Simulation summary

[vdW-DF-C09] Cs3FeO4 (space group I4/mmm, tetragonal) (remark: doubtful: it includes the strain energy of another functional's geometry): formation energy from the elements = -1.54 eV per atom
[r2SCAN meta-GGA] Mn5Co6Ge (space group Immm), -1% uniaxial strain along [001]: electronic density of states near the Fermi level (within about 0.4 eV) = 0.625 states/eV per atom, degree of spin polarisation around E_F = 63.02 %, largest local spin magnetic moment μ_spin = 3.133 μB, total energy per atom referenced to zero strain = 1.168 meV per atom, uniaxial stress (+ tensile, − compressive) = -3.269 GPa
[PET-OMat-S (machine-learned potential)] FeCo4Pt (space group P6/mmm, hexagonal), +4.5% [0001]/[11-20] shear strain: total energy per atom referenced to zero strain = 3.227 meV per atom, shear stress τ = 1.882 GPa
[r2SCAN meta-GGA] AsP (space group C2/m, monoclinic), at p = 0.5 GPa: mean atomic volume = 22.4 Å³ per atom